First-principles data

| formula | symmetry | case | method | remark | result |
|---|---|---|---|---|---|
| adsorbed NH3 on amorphous SiO2 at an OH coverage of 4.1 groups per nm² | - | non-dissociative adsorption, θ = 0.69 nm⁻² | RPA+rSE@PBEsol//r2SCAN+rVV10 | the same calculation in CCSD(T)-corrected RPA+rSE missed its lab check; one small patch, and a learned potential made the glass; the surface is metastable, as it has a lower form | adsorption energy (negative if bound) -0.85 eV |
| reaction SiC* → C* + Si* on Si-terminated TaSi2(10-12) | - | - | optB88-vdW//rev-vdW-DF2 | the same calculation in rev-vdW-DF2 missed its lab check; the saddle has no imaginary mode on a rigid slab; the surface itself rearranges | activation energy (Ea) relative to the adsorbed reactant state 1.18 eV |
| Ru(0001)-(2×2) with 0.25 ML of O in hcp sites | - | surface Ru atom (bonded to 9 Ru, and to N of the adsorbate; 1.2 Å below the adsorbate-free surface's top heavy atom; one of 2 alike) beside intact adsorbed 1,3-dimethylimidazol-2-ylidene, areal coverage of 0.99 per square nanometer | RPBE ΔSCF on r2SCAN+rVV10 geometries | its lab check passed, but had no case like this; a bond of the surface opens | Ru 3d5/2 binding energy (referenced to the Fermi level, calibrated to one measured line) 279.97 eV; Ru 3d5/2 binding energy shift relative to the substrate peak -0.03 eV |
| amorphous Al2O3 with 7.2 OH per nm², carrying the product of MoCl5 → MoCl4* + Cl* (with one of the surface's O pulled off it and onto the Mo in the product's settled form, so that the unit has no bond to the surface) | - | reaction MoOCl4* + H2 → MoHOCl3* + HCl, 1.11 nm² cell, gas at 10 Pa | transition-state theory on HSE06-D3(BJ)//r2SCAN+rVV10 | not checked against measurements; one patch of a glass that a learned potential made; the precursor's own reaction is doubtful; the slab has a lower form | log10(r_net / s⁻¹) per site at 150 °C, competing reactions neglected -9.5; log10(r_net / s⁻¹) per site at 250 °C, competing reactions neglected -7.2; log10(r_net / s⁻¹) per site at 350 °C, competing reactions neglected -5.6; log10(r_net / s⁻¹) per site at 450 °C, competing reactions neglected -4.5 |
| substitutional P on Si sites at the CoSi(001)/TiN(111) interface (B20 CoSi, Ti-terminated TiN) | - | lowest-energy site, one solute atom per 1.15 nm², 6:15 surface unit cell match, twist angle 0°, TiN strain 1.5% and -2.4% | r2SCAN | an idealized interface, with no sites tried inside the TiN; the host has moments that may be an artifact; the interface was relaxed in a higher electronic state | minimum P-Co distance from the solute 2.20 Å; minimum P-Ti distance from the solute 2.31 Å; minimum P-Si distance from the solute 2.53 Å; q_Bader of the P solute -0.69 e; atomic volume of the P solute (Voronoi) 11.3 Å³ |
| amorphous InGaZnO4 (cooled at 3 K/ps) | - | In atom (bonded to 6 O at 2.10 to 2.35 Å), defect-free, quenched sample 8 | LAK on r2SCAN geometries | such values missed their lab check, which had only other elements; a learned potential made the glass | QCC C_Q for In-115 -224 MHz |
| gaseous MoO2Br⁻ | - | triplet, anion of: bromodioxomolybdenum | ωB97X-D3(BJ) | a ground state's spin is unsure | harmonic vibrational frequency of mode 1 of 6 (ascending order) 119 1/cm; harmonic vibrational frequency of mode 2 of 6 (ascending order) 126 1/cm; harmonic vibrational frequency of mode 3 of 6 (ascending order) 209 1/cm; harmonic vibrational frequency of mode 4 of 6 (ascending order) 332 1/cm; harmonic vibrational frequency of mode 5 of 6 (ascending order) 913 1/cm; harmonic vibrational frequency of mode 6 of 6 (ascending order) 985 1/cm |
| rutile GeO2 | P42/mnm | P on Ge's site, charge +1, no free-carrier scattering, 1e20 defects/cm³ | r2SCAN + T-matrix and Boltzmann transport | this method missed its lab check on dopants that give free carriers | ⟨τph-def⁻¹⟩ at 1.5 THz (mass difference only) 0.049 ns⁻¹; ⟨τph-def⁻¹⟩ at 2 THz (mass difference only) 0.15 ns⁻¹; ⟨τph-def⁻¹⟩ at 3 THz (mass difference only) 0.80 ns⁻¹; ⟨τph-def⁻¹⟩ at 4 THz (mass difference only) 3.2 ns⁻¹; ⟨τph-def⁻¹⟩ at 6 THz (mass difference only) 25 ns⁻¹; ⟨τph-def⁻¹⟩ at 8 THz (mass difference only) 48 ns⁻¹ |
| reaction AlH2(EtCp)* → AlH(EtCp)* + H* on Al-terminated RuAl(100) | - | - | r2SCAN+rVV10//rev-vdW-DF2 | this method puts whole depositions too far uphill | ΔE of reaction with adsorbates at infinite separation 0.92 eV |
| gas-phase ligand exchange between CrO2Cl2 and AlH3 to form CrH(O)2Cl and AlH2Cl | - | - | transition-state theory with Eckart tunneling on PW6B95-D3(BJ)//ωB97X-D3(BJ) | not checked against measurements; overstated, as the saddle lies below the reactants; the pair may be trapped as a complex | log10 of the bimolecular rate constant in cm³/(molecule·s) at 100 °C (high-pressure limit) -10.7; log10 of the bimolecular rate constant in cm³/(molecule·s) at 200 °C (high-pressure limit) -11.2; log10 of the bimolecular rate constant in cm³/(molecule·s) at 300 °C (high-pressure limit) -11.4; log10 of the bimolecular rate constant in cm³/(molecule·s) at 400 °C (high-pressure limit) -11.6 |
| isolated neutral Sr–Bi diatomic system | - | lowest-energy state found, zero impact parameter, as a function of c.m. collision energy | scalar-relativistic r2SCAN | not checked against measurements; lacks spin-orbit coupling, which matters here | distance of closest approach at 1 eV 2.374 Å; distance of closest approach at 3 eV 2.191 Å; distance of closest approach at 10 eV 1.912 Å; distance of closest approach at 30 eV 1.613 Å; distance of closest approach at 100 eV 1.280 Å |
| rebonded SB steps on clean Si(001)-(2×1) | - | reaction SiCl2(g) → SiCl2* (addition to dangling bonds; the Si atom bridges the two sites) at the two atoms of the upper terrace's last dimer (bare Si and bare Si), 4.73 nm² supercell | RPBE//r2SCAN+rVV10 | not checked against measurements; the steps were kept buckled, though a level form with spins is lower in some methods | E_rxn (product vs. separated reactants) -1.87 eV |